DD-RSH-CAM predicts that Mo-site Co (Co_Mo) in 2H-MoTe2 (remark: this charge state isn't settled) has a closest cobalt–tellurium distance, charge state -2 of 2.71 Å and a distance of the Co atom from the lattice site, charge -2 of 0.05 Å.